Simulation summary

Compound	System	Functional	Remark	Result
clean (111) surface of rhodium	Cl atom (bonded to 3 Rh of the surface; one of 2 alike) of reacted InCl3 (split into ClIn (on Rh) and 2 × Cl (on Rh)), coverage 1.01 per nm²	PBEsol ΔSCF on r2SCAN+rVV10 geometries	its lab check passed, but had no case like this; other products may be lower	binding energy of the Cl 2p3/2 photoemission line (zero at the Fermi level, calibrated using one measured line) 198.77 eV
Ca-substituted m-phase ZrO2 (P21/c) with a Ca cation fraction of 6.25% and a compensating O-vacancy fraction of 3.12%	clamped to the polar phase's (001) plane at -2% biaxial strain, in its own lowest orientation, one quasi-random Zr30Ca2O62 cell	r2SCAN+rVV10	not checked against measurements; the monoclinic phase is strongly distorted	min(apc, bpc, cpc) 4.989 Å; length of the middle pseudocubic axis 5.116 Å; longest pseudocubic axis 5.431 Å